[GGA-PBEsol] Zn6S5Te (P3m1): V/N = 20.6 Å3/atom
[HSE06] WZrS4, nanosheet, on the lattice of WMoS4 (remark: doubtful: this k-mesh is coarse for a metal): workfunction = 5.38 eV
[HSE06] 6H-carborundum: theoretical E_g (direct) = 4.152 eV; vs measured: SiC (3C, F-43m): smallest direct gap = 6.0 eV (298 K)
[HSE06@PBE] W3MoS3Se5 (P3m1): theoretical E_g (direct) = 1.419 eV
[rev-vdW-DF2] Pb2Sc2Se5 (P3m1), P3m1 order with 43% unlike pairs: density ρ = 6.177 g/cm3, ⟨d_NN⟩ = 2.770 angstrom
[GGA-PBEsol] L12 Cu3Ag (Pm-3m), -1% biaxial strain in the (001) plane: theoretical E_g = 0.00 eV
[SCAN] Ta3AlC2 (P63/mmc) (remark: doubtful: it includes the strain energy of another functional's geometry): enthalpy of formation = -0.60 eV atom⁻¹
[optB88-vdW] BaSrTiZrO6 (F-43m), -0.8% biaxial strain in the (001) plane: theoretical E_g (direct) = 2.426 eV
[GGA-PBEsol] Zr4CP4 (I4/mmm): V/N = 23.6 Å3/atom
[LDA] ordered ZnS0.5Se0.5 (P3m1), +2% biaxial strain in the (0001) plane: strain energy = 7.073 meV per atom, average in-plane stress (tensile positive) = 2.679 GPa
[GGA-PBEsol] ruthenia (P42/mnm), -2.4% biaxial strain in the (001) plane (remark: doubtful): strain energy = 16.84 meV per atom
[GGA-PBEsol] boron nitride, nanosheet: E_vac − E_CBM = 1.25 eV